With optB88-vdW//rev-vdW-DF2, we obtain for the reaction Mo((CH3)3CN)2(N(CH3)2)2* → Mo((CH3)3CN)2(CH3NCH2)(N(CH3)2)* + H* on Si-terminated tetragonal MoSi2(112) precovered with 4.8 Cl per nm² (slab area 1.65 × 10⁻¹⁴ cm² per cell) (remark: the same calculation in rev-vdW-DF2 missed its lab check on clean surfaces' barriers; the surface itself rearranges; the layer rearranges into a higher form than its reference, and a lower one may exist) an activation barrier from the adsorbed reactant of 1.51 eV.
With optB88-vdW//rev-vdW-DF2, we obtain for the reaction SiH2I2* → SiH2I* + I* on Si-terminated IrSi(011) (axes b < a < c) precovered with 4.4 PF3 per nm² (slab area 1.57 × 10⁻¹⁴ cm² per cell) (remark: the same calculation in rev-vdW-DF2 missed its lab check on clean surfaces' barriers) an activation barrier from the adsorbed reactant of 1.42 eV and an energy of the transition state relative to the gas-phase reactant of 0.88 eV.
With optB88-vdW//rev-vdW-DF2, we obtain for H₂O* → OH* + H* on Mo(321) precovered with 3.0 (CH₃)₃CN/nm² (slab area 1.67 × 10⁻¹⁴ cm² per cell) (remark: the same calculation in rev-vdW-DF2 missed its lab check on clean surfaces' barriers; the layer rearranges into a lower form than its reference; the layer has a lower arrangement that the search missed; counts from the reactant's rearranged layer; the top may be too high, as its layer is in a higher form than the reactant's; the search may have missed a lower arrangement of the layer) an activation barrier from the adsorbed reactant of 0.42 eV.
Calculations on the decomposition CHNH₂* → NH₂* + CH* on CuAl(001) in its η2 phase (Al/Cu-terminated, axes b < c < a) with RPBE//rev-vdW-DF2 yield an activation barrier from the adsorbed reactant of 1.00 eV.
With RPBE//rev-vdW-DF2, we obtain for Co–CH₃N(CH₃)CH₂CHN(CH₃)CH₃ bond cleavage, Co(CH₃N(CH₃)CH₂CHN(CH₃)CH₃)* → Co* + CH₃N(CH₃)CH₂CHN(CH₃)CH₃*, on Co/Si-terminated CoSi₂ (110) an activation barrier from the adsorbed reactant of 0.04 eV.
With rev-vdW-DF2, we obtain for the reaction HfCp2Cl* → HfCp2* + Cl* on Si-terminated HfSi(210) (axes b < c < a) (remark: this method missed its lab check; the top lies below the separated reactants or products) an activation barrier from the adsorbed reactant of 0.68 eV.
Calculations on the reaction Ir(MeCp)(cod)* → Ir(cyclo[C(CH2)CHCHCHCH])(cod)* + H* on Ir(111) precovered with 5.6 CO per nm² (1.61 nm² cell, cod: 1,5-cyclooctadiene) with rev-vdW-DF2 (remark: this method missed its lab check on clean surfaces' barriers) yield an activation barrier from the adsorbed reactant of 0.72 eV and an energy of the transition state less that on the clean surface, both relative to the gas of 0.29 eV.
With rev-vdW-DF2, we obtain for the reaction H2O2* → 2 OH* on Rh(111) precovered with 2.5 Me-amd per nm² (1.57 nm² cell, Me-amd: N,N'-dimethylacetamidinate) (remark: this method missed its lab check on clean surfaces' barriers) an activation barrier from the adsorbed reactant of 0.05 eV and a reverse activation barrier from the separately adsorbed products of 2.76 eV.